Computed values

1. beta-gallia in C2/m, monoclinic, C atom occupying an O lattice site adjacent to a S atom occupying an O lattice site (C<sub>O</sub>–S<sub>O</sub>), charge +1, spin 1/2, on the O site with 3 Ga at a mean 1.91 Å and the O site with 3 Ga at a mean 1.91 Å, about C1 symmetry, nucleus: Ga with 5 O at 1.92 to 2.03 Å, 4.29 Å from the atom with the most spin: hybrid DFT (HSE06) (remark: this charge is never the stable one; the isotropic part lacks core polarization) gallium-69 hyperfine parameter along the principal axis of weakest coupling 18.9 MHz, middle principal value of A(⁶⁹Ga) by magnitude 19.0 MHz, ⁶⁹Ga principal hyperfine coupling constant (largest in magnitude) 28.8 MHz
2. O vacancy close to the SiO<sub>2</sub>/Si<sub>0.25</sub>Ge<sub>0.75</sub>(001) interface, with unstrained Si<sub>0.25</sub>Ge<sub>0.75</sub>, 1.4 Å into the amorphous SiO2 from interface 1, total charge 0, reaction: Si-Si + H2 → Si-H + H-Si: RPBE (remark: one path at one site in one model; the reactants have a lower arrangement; not checked against measurements) forward barrier height 2.54 eV
3. gaseous YCl2(NiPr2), name: dichloro(diisopropylamido)yttrium: ωB97M-V//ωB97X-D3(BJ) nitrogen 2p content of the orbital vacated by vertical electron removal 70 %, hydrogen 1s content of the orbital vacated by vertical electron removal 10 %, carbon 2p content of the orbital vacated by vertical electron removal 8 %, yttrium 4d content of the orbital vacated by vertical electron removal 5 %, rms radius of the hole orbital for vertical ionization 1.6 Å
4. amorphous CaMgSi<sub>2</sub>O<sub>6</sub> with one added Mg atom, net charge +2, mean of the cells: DFT (r2SCAN) (remark: a learned potential made the glass) Bader charge of Mg in the initial state of the migration 1.77 e, N↑ − N↓ in the initial state of migration 0.0 Bohr magnetons, NN distance of Mg (initial state, IS, of the migration path) 1.94 Å, glass strain energy at the initial minimum of the migration path 3.78 eV
5. (Be, Ti)-codoped w-AlN with Be on 4.17% and Ti on 4.17% of cation sites, stress-free, Al<sub>44</sub>Be<sub>2</sub>Ti<sub>2</sub>N<sub>48</sub> SQS supercell, one configuration, monodomain: r2SCAN+rVV10 (remark: not checked against measurements) C<sub>11</sub> 395 GPa, C<sub>12</sub> 140 GPa, C<sub>13</sub> 112 GPa, C<sub>33</sub> 362 GPa, C<sub>44</sub> 119 GPa
6. m-hafnium dioxide, S atom occupying an O lattice site adjacent to an O vacancy defect (S<sub>O</sub>–Vac<sub>O</sub>), 3-fold Hf-coordinated O site (mean distance 2.08 Å) and 3-fold Hf-coordinated O site (mean distance 2.08 Å), total magnetic moment 0 μB for q = 0 and 1 μB for q = -1, metastable configuration for q = 0: DD-r2SCAN (remark: one charge is never the lowest (negative U); such values missed their lab check) relaxation energy in charge state 0, from the equilibrium geometry of charge state -1 0.94 eV, mean number of phonons emitted (Huang–Rhys factor) on relaxing in charge state 0 from the charge -1 geometry 30, effective phonon frequency ħΩ for charge state 0 in the 0/-1 configuration coordinate diagram 25 meV, effective phonon frequency ħΩ for charge state -1 in the 0/-1 configuration coordinate diagram 24 meV
7. cristobalite-like GeSe2 in I-42d, Bi on Ge's site: r2SCAN+rVV10 with HSE06 band edges (remark: this method missed its lab check) most positive thermodynamically stable charge state 1 e, lowest thermodynamically stable charge state -1 e
8. otherwise H-covered Si(001)-2×1, band of the Ge-H stretch of GeH bonded to Ge and two Si (one mode per cell) at the reacting site after the step SnH4(g) → SnH3* + H* (at the two atoms of one dimer (bare Ge and bare Ge)), 2.4 nm² cell: r2SCAN+rVV10 (remark: not checked against measurements; the product may have lower forms) IR intensity per cell with the field normal to the surface 22 km/mol
9. SnO<sub>2</sub> (tetragonal, P42/mnm) with 1.04% I occupancy of the O site (5.7×10²⁰ cm⁻³), periodic array of neutral dopants, at the undoped r2SCAN lattice, site symmetry m: DFT (r2SCAN) (remark: not checked against measurements; another form is close in energy, and other methods may prefer it) SOC-induced change in E<sub>F</sub> − E<sub>CBM</sub> (undoped host, rigid-band approximation, same electron concentration) -0.001 eV
10. alpha-quartz SiO2 in P3221, Cd on Si's site, charge -1, spin 1/2, about C1 symmetry, nucleus: Cd with 4 O at 2.03 to 2.40 Å, part of the defect, 2.4 Å from the atom with the most spin: r2SCAN on HSE06 geometries N↑ − N↓ in the atom's Voronoi cell 0.000 electrons
11. amorphous In-Ga-Zn-O (In:Ga:Zn = 10:1:1), In atom (neighbours O at 2.13, 2.15, 2.18, 2.36 and 2.41 Å; H at 1.84 Å; nearest metal In at 3.00 Å; 1.84 Å from the defect) at an O vacancy holding one H (charge -1; as H on metal; the missing O was bonded to 3 In; nearest metals In at 1.8 Å, In at 2.2 Å, In at 2.2 Å, In at 2.9 Å and In at 3.6 Å): HSE06 on r2SCAN geometries (remark: such values missed their lab check, which had only other elements; a learned potential made the glass; it may ionize in a larger cell; metals trap two of the electrons, and in HSE06 such forms are almost never as stable as charge +1) nuclear quadrupole interaction constant C_Q(¹¹⁵In) 161 MHz, electric-field-gradient (EFG) asymmetry η 0.28
12. am-In<sub>2</sub>O<sub>3</sub>, In atom (neighbours O at 2.07, 2.18, 2.18, 2.29 and 2.31 Å; H at 1.91 Å; nearest metal In at 3.16 Å; 1.91 Å from the defect) at an O vacancy holding two H (charge 0; as two H on metals; the missing O was bonded to 4 In; nearest metals In at 2.1 Å, In at 2.2 Å, In at 2.4 Å, In at 2.9 Å and In at 3.9 Å): LAK on r2SCAN geometries (remark: such values missed their lab check, which had only other elements; a learned potential made the glass) nuclear quadrupole interaction constant C_Q(¹¹⁵In) -227 MHz, electric-field-gradient (EFG) asymmetry η 0.87
13. elementary step O<sub>2</sub>* → 2O* on Rh(211) in the presence of 2.8 CH<sub>2</sub>CHCH<sub>2</sub>* per nm², surface cell area 1.07 nm²: r2SCAN+rVV10//rev-vdW-DF2 (remark: the same calculation in rev-vdW-DF2 missed its lab check on clean surfaces' barriers; the layer rearranges into a higher form than its reference, and a lower one may exist; the slab's lower magnetic state isn't used) reverse E<sub>a</sub> relative to isolated adsorbed products 2.59 eV
14. wurtzite AlN in P63mc, C on N's site next to Sc on Al's site, charge 0, spin 1/2, about C3v symmetry, nucleus: Al with 4 N at 1.90 to 1.91 Å, 2.84 Å from the atom with the most spin: hybrid DFT (HSE06) (remark: the isotropic part lacks core polarization) isotropic hyperfine parameter a for ²⁷Al 1.00 MHz, b(²⁷Al) = (A<sub>∥</sub> − A<sub>iso</sub>)/2 0.37 MHz
15. amorphous Ga-Zn oxide (Ga:Zn = 1:1), metal atom (of those within 4 Å) whose 1s level changes most at an O vacancy (charge +2): HSE06 ΔSCF on r2SCAN geometries (remark: not checked against measurements; a learned potential made the glass; without the cell's charged background, about 0.2 eV higher per unit of positive charge; some sites include a lasting rearrangement of the glass) Ga 2p ⟨ΔE<sub>b</sub>⟩ over 9 Ga sites (zero at the mean Ga binding energy of the film without defects) 0.91 eV, lowest Ga 2p chemical shift from the mean gallium binding energy in the defect-free film (9 sites where the atom is gallium) 0.47 eV, Ga 2p core-level shift (CLS) from the mean Ga 2p BE of the defect-free film, maximum across the 9 sites that are Ga 1.28 eV
16. MoS<sub>2</sub> (2H polytype, P63/mmc) containing 5.8×10²⁰ N atoms per cm³ on 1.56% of its S lattice sites, layered bulk crystal, periodic neutral dopants, pristine r2SCAN+rVV10 cell, no SOC: TASK on r2SCAN+rVV10 geometries (remark: not checked against measurements) change in VBM energy due to doping, with the host atom cores as reference 0.140 eV, spectral weight retained by the valence band edge 84 %, projection of the VBM state onto N 4.2 %, conduction-band shift ΔE<sub>c</sub> relative to the undoped crystal, aligned at the host cores 0.040 eV, conduction-band-edge spectral weight after doping 95 %, percentage contribution of nitrogen to the conduction band minimum (CBM) 0.1 %
17. SiH2Cl2 adsorbed on Ni-terminated δ-Ni2Si(100) (axes b < a < c) precovered with 22.9 Ni per nm², surface cell area 1.05 nm²: optB88-vdW//rev-vdW-DF2 (remark: the same calculation in rev-vdW-DF2 missed its lab check on clean surfaces; an adsorbed state may be short-lived; it may split as it lands) adsorption energy E<sub>ads</sub> (negative = bound) -1.01 eV
18. amorphous In-Ga-Zn-O (In:Ga:Zn = 3:1:1), O atom (bonded to 3 In; 2.52 Å from the defect) at an O vacancy with one H 2.8 Å away (charge -1; as H on metal; the missing O was bonded to 3 In and 1 Ga; the metals nearest to the vacant site are Ga at 1.4 Å, In at 2.0 Å, In at 2.5 Å, In at 3.6 Å and Ga at 3.9 Å): LAK on r2SCAN geometries (remark: such values missed their lab check; a learned potential made the glass; metals trap two of the electrons, and in HSE06 such forms are almost never as stable as charge +1) ¹⁷O QCC (C_Q) 4.23 MHz
19. low-density amorphous InGaZnO<sub>4</sub> (5.24 g/cm³), O vacancy with one H 4.1 Å away (charge 0; as H on metal; the missing O was bonded to 2 In and 1 Zn; the metals nearest to the vacant site are In at 1.8 Å, In at 1.9 Å, Zn at 2.2 Å, Zn at 2.5 Å and In at 3.5 Å): HSE06 on r2SCAN geometries (remark: not checked against measurements; a learned potential made the glass; this form is never the stable one in HSE06) overall ESR hyperfine broadening from In, Ga and H nuclei (standard deviation σ) 297.2 mT, RMS field spread σ<sub>B</sub> of the whole In, Ga and H EPR hyperfine pattern about its center of gravity (largest single-nucleus contribution excluded) 65.4 mT, unpaired-spin participation ratio relative to the cell size (about 170 atoms) 0.047
20. diffusion of the interstitial H along the Σ5 (210)[001] symmetric tilt grain boundary in rock-salt TiN: DFT-PBEsol (remark: not checked against measurements) ΔE<sub>m</sub> ([001]) 0.58 eV, ΔE<sub>m</sub> ([1-20]) 2.59 eV, excess migration barrier over bulk for the easiest direction 0.26 eV, migration barrier in the easiest direction minus the bulk's, plus the segregation energy -2.27 eV
21. zinc blende indium(III) phosphide, S atom occupying a P lattice site adjacent to an In vacancy defect (S<sub>P</sub>–Vac<sub>In</sub>), charge 0, spin 1, about Cs symmetry, nucleus: P with 3 In at 2.52 to 2.53 Å, 3.99 Å from the atom with the most spin: PBEsol on HSE06 geometries (remark: the ground state is unsure; the isotropic part lacks core polarization; in a test radical the isotropic part was over 25% off the all-electron value) isotropic ³¹P hyperfine coupling constant 119 MHz, b(³¹P) (A∥ = a + 2b) 13.5 MHz
22. gas-phase dissociative ionization e⁻ + CoFCl(tmeda) → CoF(tmeda) + Cl⁺ + 2 e⁻, tmeda: tetramethylethylenediamine: B2GP-PLYP-D3(BJ)//ωB97X-D3(BJ) (remark: not checked against measurements; spin-contaminated) thermochemical threshold at 0 K 17.65 eV
23. hydroxylated α-Al2O3(0001), with 5.1 terminal OH and 5.1 bridging OH per nm², C atom (in C2H8N, which has no bond to the surface; bonded to 3 H and N; one of 2 alike) of reacted HNMe2 (turned into C2H8N (with H from the slab, with no bond to the surface)), coverage 0.73 per nm²: r2SCAN on r2SCAN+rVV10 geometries (remark: other products may be lower) Bader atomic charge q(C) in the electronic ground state 0.38 e, Bader atomic charge q(C) in the core-hole final state, hole charge counted -0.76 e, adsorbate's uptake of Bader electrons in response to core ionisation (overstates the charge transfer) 0.09, range of initial-state C 1s core-level shifts among like atoms (max − min) 0.19 eV
24. aqueous-phase reaction between NH<sub>2</sub>OH and Ge(GeH<sub>3</sub>)<sub>4</sub> forming Ge(GeH<sub>3</sub>)<sub>3</sub>(ONH<sub>2</sub>) and GeH<sub>4</sub>, 1 M in pure H2O, no dissociation, no explicit solvent waters: r2SCAN-D4/SMD//B3LYP-D4 (remark: checked against only a few measurements) reaction free energy at 25 °C 26.1 kJ/mol
25. BN in F-43m, Cu on B's site, charge +1, spin 3/2, about Td symmetry, nucleus: N with 4 B at 1.55 to 1.57 Å, 3.97 Å from the atom with the most spin, mean of 12 alike: hybrid DFT (HSE06) smallest-magnitude principal value of the ¹⁴N hyperfine tensor 0.87 MHz, nitrogen-14 hyperfine interaction tensor eigenvalue with the middle absolute value 0.89 MHz, largest-magnitude principal value of the ¹⁴N hyperfine tensor 3.26 MHz, core spin-polarisation contribution to the ¹⁴N Fermi contact term -0.71 MHz
26. 4H-SiC(0001), with one OH on each top Si atom, ordered monolayer of the silanetriol C6H7F9O3Si (O-H* + R-Si(OH)3 → O-Si(OH)2R* + H2O, R = 1H,1H,2H,2H-perfluorohexyl), 2.44 molecules per nm², 1 per cell: rev-vdW-DF2 (remark: not checked against measurements; on the hexagonally stacked one of this polytype's two terraces; the silanes aren't cross-linked) SAM formation energy per molecule vs the unfunctionalized surface and gas-phase precursor (negative if exothermic) -1.02 eV, monolayer formation energy per unit area from the uncoated surface and the gas (negative if favourable) -2.5 eV/nm²
27. otherwise bare GaAs(110), reaction PHC(CH3)3* → PH* + H* + CH2C(CH3)2(g) (β-hydride elimination; the group's β H atom goes to a surface As atom that is three or more bonds from its site) at two bonded surface atoms (Ga-PHC(CH3)3 and As-H), 1.35 nm² surface cell: r2SCAN+rVV10 length of the newly formed H-As bond in the product 1.52 Å
28. a-GaZnO (Ga:Zn = 5:1), H atom (of a hydroxyl; nearest O at 0.971 and 2.24 Å; its O has Ga at 2.06 Å (which has 6 O), Zn at 2.07 Å (4 O), Ga at 2.25 Å (5 O)) at interstitial H (charge +1; as a hydroxyl; nearest metals Ga at 2.3 Å, Zn at 2.3 Å, Ga at 2.6 Å, Ga at 2.7 Å and Ga at 2.8 Å): HSE06 on r2SCAN geometries (remark: such values missed their lab check, which had only other elements; a learned potential made the glass; includes a lasting rearrangement of the glass) C_Q(²H) 0.287 MHz, electric-field-gradient (EFG) asymmetry η 0.03
29. Ni(CO)<sub>4</sub>(ads) on Ni<sub>2</sub>Al<sub>3</sub>(10-11) with Al termination: rev-vdW-DF2 d(Ni_ads–Al_surf), shortest 2.42 Å, d(C_ads–Al_surf), shortest 1.96 Å, d(O_ads–Al_surf), shortest 1.88 Å, longest Ni–C bond in the adsorbed species 1.96 Å, longest C–O bond in the adsorbed species 1.47 Å
30. isolated Ag adatom on 2 ML of pseudomorphic Ag on Mo(110): DFT-PBEsol (remark: the same calculation in r2SCAN+rVV10 missed its lab check on metal adatoms; the added element's arrangement is assumed) ΔE<sub>ads</sub> from the free atom (negative = exothermic) -2.552 eV
31. interstitial H in the subsurface of Si/Ti-terminated Ti<sub>5</sub>Si<sub>3</sub>(0001), weakest-bound H at 10.4 atoms/nm² (5/cell), most stable site at 2.15–4.3 Å depth, others still adsorbed: rev-vdW-DF2 (remark: this method missed its lab check on pure metals) energy relative to adsorbed H -0.46 eV
32. ZrN (zirconium mononitride) in Fm-3m, cubic, vacancy-assisted In migration, substituting for N, as a complex with a vacant N site: RPBE on r2SCAN geometries (remark: not checked against measurements; activation energies built on it missed their lab check) migration energy for three-dimensional diffusion 2.91 eV, highest transition-state energy among the impurity hops, referenced to the ground-state impurity–vacancy complex 2.15 eV